[r²SCAN+rVV10] InSrKAs₂ [C2/m, monoclinic]: absolute value of the nuclear quadrupole coupling constant of strontium = 50.5 MHz, Sr NQR frequency ν_NQR (highest line) = 8.41 MHz, Vzz(In) = -6.15 ×10²¹ V/m², asymmetry parameter η of the In EFG tensor = 0.03, absolute value of the nuclear quadrupole coupling constant of indium = 115 MHz, In NQR frequency ν_NQR (highest line) = 19.1 MHz
[r2SCAN meta-GGA] SnAg₄Pd [C2/m, monoclinic]: atomic volume = 17.7 Å³/atom
[r2SCAN meta-GGA] LaMgZn2Al [I-4m2]: real part of the relative permittivity at 633 nm = -3.4, imaginary part of the relative permittivity at 633 nm = 23
[r²SCAN shifted to the HSE06 gap] GaBiSr₃O₆ [P2₁/c, monoclinic]: n(589 nm) at 20° from c = 2.04, refractive index along the b axis at 589 nm = 2.05, principal refractive index at 589 nm (24° from a) = 2.07
[r2SCAN meta-GGA] Au₈Ni₄Ba [I4/mmm, tetragonal]: Ba 5d partial density of states at the Fermi level per eV per Ba atom = 0.22, Ni 3d partial density of states at the Fermi level per eV per Ni atom = 1.01, Au 5d partial density of states at the Fermi level per eV per Au atom = 0.098
[r2SCAN meta-GGA] Ni₃CaGe₂ [P6/mmm, hexagonal]: average volume of calcium atoms by Bader partitioning = 13.0 Å3, average volume of nickel atoms by Bader partitioning = 14.7 Å3, average volume of germanium atoms by Bader partitioning = 15.9 Å3
[r²SCAN+rVV10] ScSrSb [P4/nmm, tetragonal]: average Sr Bader charge = 1.28 e, average Sc Bader charge = 1.00 e, average Sb Bader charge = -2.28 e
[r²SCAN+rVV10] UCsSe₃ [Pm3̄m, cubic]: occupation n_5p per Cs atom = 6.0, centroid of the occupied Cs 5p PDOS (E_VBM = 0) = -7.82 eV, occupation n_6d per U atom = 2.7, occupation n_5f per U atom = 2.9, centroid of the occupied U 5f PDOS (E_VBM = 0) = -1.23 eV, occupation n_4p per Se atom = 4.4